First-principles data

Within hybrid DFT (HSE06), a Sc atom occupying a Hf lattice site (ScHf) in ordered Hf$_{0.5}$Zr$_{0.5}$O$_2$ [Cmmm] (with the pure elements as reservoirs) (remark: a lower state may be missing; a hybrid suits this metal reservoir poorly; not checked against measurements) is found to have a ΔH$_f$ (E$_F$ = E$_{VBM}$ + E$_g$/2) of 0.77 eV, a defect charge state q (E$_F$ at midgap) of -1 e, a formation energy in the +1 charge state with the Fermi level at the valence band maximum of 2.48 eV and a formation energy in the -1 charge state with the Fermi level at the valence band maximum of 3.43 eV.
Within ωB97X-D3(BJ), the reactant complex of the gas-phase ligand exchange ZnCl2 + SiH3N(CH3)2 → Zn(N(CH3)2)Cl + SiH3Cl (singlet) is found to have a d(Si–Cl) for the bond formed by the reaction of 3.43 angstrom and a Mayer bond order (MBO) of the Si–Cl bond created during the reaction of 0.05.
an N dangling bond (backed by two Si and one Ga) near the interface of Si3N4 on the polar faces of GaN (1.3 Å into the amorphous Si3N4 from interface 1, the Ga face, (0001), of GaN against Si3N4, total charge 0, reaction: N-H + H′2 → N-H′ + HH′) was studied in r2SCAN + harmonic transition-state theory (remark: one path at one site in one model; an end point may not be fully relaxed; more than one step, with one saddle converged; only H's modes are counted; no tunnelling; not checked against measurements), where its hydrogen-to-deuterium isotope effect on the forward reaction rate at 125 °C equals 4.3 and its hydrogen-to-deuterium isotope effect on the forward reaction rate at 400 °C equals 2.8.
Within PBEsol on HSE06 geometries, a C atom occupying a N lattice site paired with a N-site vacancy (CN–VN) in Al1 N1 (charge +1, spin 1/2, about Cs symmetry, nucleus: Al with 4 N at 1.89 Å, 3.13 Å from the atom with the most spin) is found to have a quadrupole coupling constant C$_Q$(²⁷Al) of -0.85 MHz and a Voronoi atomic spin population ρ of 0.006 electrons.
Within RPBE on rescaled rev-vdW-DF2 geometries, Sb in place of one Ti atom 4.7 Å below the Si-terminated C54-TiSi2(111) surface (axes a < b < c) (remark: the same calculation in rev-vdW-DF2 missed its lab check on pure metals; the clean surface is partly reconstructed) is found to have a substitution energy of Sb for Ti (Sb referenced to gas-phase SbH$_3$ minus 3/2 H$_2$, Ti to solid Ti) of 3.94 eV.
Within rev-vdW-DF2, HF on the bare rhodium (111) surface (coverage 1.01 per nm², intact) (remark: the same calculation in r2SCAN+rVV10 missed its lab check) is found to have an energy of adsorption, negative when adsorption is favorable of -0.18 eV.
Within DFT (r2SCAN), a Ga atom (bonded to 4 O; 3.33 Å from the defect) at interstitial H (charge -1; as H on metal; nearest metals Zn at 1.6 Å, Ga at 1.8 Å, Ga at 2.7 Å, In at 3.1 Å and Ga at 3.3 Å) in amorphous InGaZnO$_4$ (remark: not checked against measurements; a learned potential made the glass; usually not the lowest form at this charge; without the cell's charged background, about 0.2 eV higher per unit of positive charge; with the core hole its sign may differ) is found to have an initial-state gallium 1s core-electron binding energy minus its mean value in the film without defects of -0.27 eV and a defect-induced initial-state shift in the Ga 1s binding energy of the same atom of -0.01 eV.
cyclo[CH(SiCl)CHCHCHCH] adsorbed on Si-terminated Mo3Si(110) was studied in RPBE//rev-vdW-DF2 (remark: the same calculation in rev-vdW-DF2 missed its lab check), where its E$_{form}$ using HCl, SiH$_4$, CH$_4$ and H$_2$ gases as references equals 5.75 eV.